Simulation summary

PBE+U predicts that CaMgV$_2$O$_6$ (space group No. 63) has a formation energy of -2.7 eV per atom.